Computed values

DFT-HSE06 gives Sc2Se [Pnma] a sizes of the largest moments within atomic spheres (Sc) of 0.17 μB.
DFT-r2SCAN predicts that tetragonal FeHf$_4$P [P4/mcc, no. 124] has a magnetisation of 0.092 T and a spin polarisation at Fermi level of -8 %.
DFT-r2SCAN predicts that Hf2FeIr9 [P4/mmm] has a magnetisation of 0.20 T and a spin polarisation at Fermi level of 21 %.
DFT-r2SCAN predicts that SrSc2Pt9 [R-3m] has an absorption of a small sphere in water (400 to 700 nm) of 13 μm²/μm³ and an absorption of a small sphere in water (700 to 1350 nm) of 3.8 μm²/μm³.